Calculated properties

* TaCuZn2 (P4/mmm): GGA-PBEsol orientation-averaged ρλ product 10.45 10⁻¹⁶ Ω m², basal-plane ρλ 8.718 10⁻¹⁶ Ω m², ρ × λ parallel to the c axis 17.36 10⁻¹⁶ Ω m², ν_VRH 0.307, longitudinal acoustic velocity (polycrystalline average) 4.697 km/s, shear sound speed (polycrystalline) 2.480 km/s
* MgZn2S2Te (Imm2): PET-OMAD-S (machine-learned potential) lowest zone-center optical phonon frequency (negative if imaginary) 57.49 cm-1, κl,avg (300 K) 8.541 W/(m K), average κL at 300 K (isotopically pure) 8.876 W/(m K)
* Mo2RhCo (Pmmm): GGA-PBEsol enthalpy of formation -0.09 eV atom⁻¹
* CoRhIn2O8 (P-1): GGA-PBEsol DOS within ~0.4 eV of EF 0.612 states/eV per atom, spin polarisation near the Fermi level -18.96 %, maximum spin magnetic moment on a single atom 0.890 Bohr magnetons
* CNH6F (R3m): PET-OMAD-S+D3(BJ) (machine-learned potential) (remark: without LO-TO splitting) ω_max(Γ) 3035 cm-1
* BaScLiSSe2 (Cmcm), +1% isotropic strain within the (100) plane: r²SCAN strain energy 1.569 meV per atom, mean in-plane stress σ∥ (positive = tensile) 1.055 GPa
* YSc2InN (P4/mmm), +0.75% uniaxial strain along [110]: LDA (remark: without LO-TO splitting) ω_max(Γ) 503 cm-1
* In4PAs2Sb (I-42m): GGA-PBEsol cell volume per atom 28.9 Å³ per atom